ClF2In in C2221 by r²SCAN+rVV10 → theoretical bandgap energy 3.25 eV
LiN4NaSnW in I-4 by r²SCAN+rVV10 → theoretical bandgap energy 0.90 eV